| Crystal | Space group | System | Theory | Remark | Result |
|---|---|---|---|---|---|
| cleavage of the In–As bond by HBr in water for the InCl₂(H₂O)-AsH₂ cluster model of InAs | - | via initial addition of the incoming ligand to the metal, 1 M etchant as a preformed complex, 3 added explicit waters | r2SCAN-D4/SMD//B3LYP-D4 | this method missed its lab check; includes the metal's uptake of water; the metal may hold too few waters | Gibbs energy of the reactant complex relative to the separated reactants (25 °C) 15.2 kJ/mol; Gibbs energy of the first transition state relative to the separated reactants (In-Br forms, 25 °C) 27.8 kJ/mol; Gibbs energy of the first intermediate relative to the separated reactants (with the bond whole and a new group other than water on the metal, 25 °C) -14.9 kJ/mol; Gibbs energy of the second transition state relative to the separated reactants (H transfer, 25 °C) 30.8 kJ/mol; Gibbs energy of the second intermediate relative to the separated reactants (with the bond whole and a new group other than water on the metal, 25 °C) -1.9 kJ/mol; Gibbs energy of the third transition state relative to the separated reactants (In-As breaks, 25 °C) 7.8 kJ/mol |
| gas-phase dissociation In(NMe3) → In + NMe3 | - | - | r2SCAN-D4//ωB97X-D3(BJ) | not checked against measurements | bond dissociation energy at 0 K 0.44 eV |
| (110) surface of molybdenum carrying 0.9 Cl per nm² on the terrace | - | etch step *MoCl2 + *Cl → MoCl3(g) (the Mo is an adatom, and takes Cl from the terrace), 1.12 nm² slab cell | r2SCAN+rVV10 | other bonds change too | zero-point correction to the activation barrier -0.02 eV |
| monoclinic ZnGaInO₄ | P2/m | Hf substituting for In paired with an O interstitial, Ga and Zn ordered in rows, charge -1, on the O site with 1 Zn at 1.98 Å and 3 In at 2.15 to 2.17 Å and the In site with 6 O at 2.15 to 2.21 Å, atom: O with 1 Hf at 2.04 Å, 2 Zn at 2.04 to 2.58 Å, 1 In at 2.06 Å and 4 O at 2.40 to 2.55 Å, part of the defect | PBEsol ΔSCF on r2SCAN geometries | such values missed their lab check | core-level O 1s binding-energy shift (relative to the mean over O's sites in the perfect crystal) -1.70 eV |
| Ar–Nb pair (neutral atoms, isolated) | - | lowest-energy state found, classical scattering from the repulsive branch, as a function of c.m. collision energy | scalar-relativistic LDA | not checked against measurements | momentum-transfer cross section (at 100 eV) 4.10 Å²; momentum-transfer cross section (at 300 eV) 2.46 Å²; momentum-transfer cross section (at 1000 eV) 1.24 Å²; momentum-transfer cross section (at 3000 eV) 0.596 Å² |
| a-Si₃N₄ slab terminated by NH₂ (4.3 nm⁻²) and NH (4.3 nm⁻²) | - | tricarbonyl(trimethylenemethane)ruthenium adsorbed on a full inhibitor layer of benzoic acid (bound by PhCOOH + NH2* → C7H5O2* + NH3; 4.3 per nm²), A = 1.16 nm², P = 10 Pa | transition-state theory on ωB97M-V//r2SCAN+rVV10 | not checked against measurements; one patch of a glass that a learned potential made; the slab has a lower form; with estimated vibrations | log10 of the equilibrium fractional coverage by the intact molecule, ignoring reactions (250 °C) -9.0 |
| an O vacancy with 2 N in place of 2 O beside it near the interface of amorphous Al2O3 on amorphous InGaZnO4 | - | 6.4 Å into the amorphous InGaZnO4 from interface 1 | TASK | one site in one model; includes a wider rearrangement of the stack; an unsure charge correction; the same calculation in HSE06 missed its lab check | transition level above valence band of amorphous InGaZnO4 (+4/+3) 1.21 eV |
| single Cu atom on free-standing 1L 1H-MoS₂ with one S vacancy in the upper face at ε = +2% (biaxial tension) | - | TS for passing through the sheet | r2SCAN+rVV10 | - | deformation energy of the sheet 4.25 eV |
| initially bare TiN(100), then modified (N replaced by 3 F: 1.4 per nm²) | - | recoil ejection of F from the surface, individual trajectory of fluorine recoiling perpendicularly outward from the very top of the slab, initial kinetic energy 6.491 eV, 1 F–Ti bond to the surface, 0 K, 0.71 nm² cell | r2SCAN molecular dynamics | the fragment may still share charge with the slab where its flight was stopped | gain in potential energy (at 6.87 fs) 1.23 eV; gain in potential energy (at 14.75 fs) 2.64 eV; gain in potential energy (at 22.35 fs) 3.50 eV; gain in potential energy (at 32.77 fs) 4.17 eV; gain in potential energy (at 44.36 fs) 4.42 eV |
| monoclinic HfO₂ | - | Na substituting for Hf, spin-polarized, total moment 3 μB at charge state +2 and 2 μB at charge state +1 | HSE06 hybrid DFT | the spin is unsure; the same atoms are lower as another defect; such values missed their lab check | effective phonon energy (charge +2, along the +2/+1 configuration coordinate) 27 meV; relaxation energy (charge +1, from the geometry of charge +2) 1.58 eV; Huang Rhys factor (charge +1, from the geometry of charge +2) 45; effective phonon energy (charge +1, along the +2/+1 configuration coordinate) 31 meV; emission width at 0 K (electron capture at charge +2) 0.53 eV |
| gas-phase dissociation SiMe2(OMe)2 → SiMe(OMe)2 + CH3 | - | - | B2GP-PLYP-D3(BJ)//ωB97X-D3(BJ) | not checked against measurements | bond dissociation energy at 0 K 3.98 eV |
| antiparallel bilayer of WS2 on MoS2 with its upper layer shifted 7/12 of the cell's long diagonal from AbA AcA stacking | - | sites lettered from the bottom, anions in capitals, strained to a common lattice, AbA BaB is at 1/3 | r2SCAN+rVV10 | not checked against measurements | energy relative to AbA BaB stacking 20.26 meV per unit cell; interlayer spacing between the facing atomic planes 3.238 Å; electrostatic potential step (vacuum above minus below) 28.1 mV |